At the r2SCAN shifted to the HSE06 gap level, Ba$_2$ZnSi$_2$O$_7$ (C2/c, #15) shows a direct optical absorption onset E$_{onset}$ at 1 μm⁻¹ of 6.38 eV, a computed energy difference ΔE (absorption onset minus band gap) of 0.46 eV, a direct optical absorption onset E$_{onset}$ at 10 μm⁻¹ of 7.20 eV, an optical absorption coefficient for vertical transitions at a wavelength of 589 nm of 0.00 per μm and a η$_{max}$ of an ideal 0.5 μm thick solar cell (direct transitions only) of 0.0 %.

According to r2SCAN+U, ZnVF$_6$ (P-1, #2) has a nearest-neighbour V–F distance of 1.84 Å and a nearest-neighbour Zn–F distance of 1.99 Å.

According to r2SCAN+rVV10, K4BeAs2 (R-3m) has an electron effective mass m* of 0.30 m_e.

According to r²SCAN, ZnInSnS$_4$ (Imma, #74) has a DOS(E$_F$) (with SOC) of 0.28 per eV per atom.

According to r2SCAN+U, CaFeF$_5$ (P2$_1$/c, #14) has a magnetic moment per atom of 0.00 μ_B/atom.

According to r²SCAN, Nb$_4$V$_2$Ga$_3$N$_3$ (C2/c, #15) has a 4p-projected electron count per Ga site in the occupied bands of 2.2, a Ga 4p-band center vs. E$_F$ (occupied states) of -3.40 eV, a 2p-projected electron count per N site in the occupied bands of 4.0 and a N 2p-band center vs. E$_F$ (occupied states) of -6.50 eV.

At the r²SCAN level, MgP$_2$ (P4$_3$2$_1$2, #96) shows a V$_{zz}$(Mg) of -0.64 ×10²¹ V/m², an EFG asymmetry parameter η at the Mg site of 0.44, a size of the Mg NMR quadrupolar coupling C$_Q$ of 3.08 MHz and a highest ν$_{NQR}$(Mg) of 0.891 MHz.

At the r2SCAN+U level, Ca$_3$Cu$_3$(AsO$_4$)$_4$ (C2, #5) shows a 2p-projected electron count per O site in the occupied bands of 5.1 and an O 2p-band center vs. VBM (occupied states) of -2.46 eV.